DFT results

| Crystal | Space group | System | Theory | Result |
|---|---|---|---|---|
| ordered In0.75Al0.25P | P-43m, no. 215 | conduction electrons | HSE06+SOC | S (900 K, doping 1e+18 cm⁻³) -414 uV/K; S (900 K, doping 1e+19 cm⁻³) -233 uV/K; S (900 K, doping 1e+20 cm⁻³) -153 uV/K |
| ordered CuGa0.5Al0.5Te2 | I-4, no. 82 | T = 300 K | r2SCAN+rVV10 | phonon frequency below which 50% of the heat is carried for a grain size of 100 nm 49 cm^-1; phonon frequency below which 90% of the heat is carried for a grain size of 100 nm 98 cm^-1 |
| BeCd3Te4 | P-43m, no. 215 | holes | HSE06+SOC | (PF/τ)_max (300 K) 6.9 ×10¹⁰ W/(m K² s); (PF/τ)_max (600 K) 19 ×10¹⁰ W/(m K² s); (PF/τ)_max (900 K) 35 ×10¹⁰ W/(m K² s) |
| Ag2Ba2TeSeF2 | P4mm, no. 99 | - | r²SCAN | F_vib including zero-point energy at 50 K 21 meV/atom; F_vib including zero-point energy at 100 K 14 meV/atom; F_vib including zero-point energy at 200 K -14 meV/atom; F_vib including zero-point energy at 298 K -54 meV/atom; F_vib including zero-point energy at 600 K -219 meV/atom; F_vib including zero-point energy at 1000 K -498 meV/atom |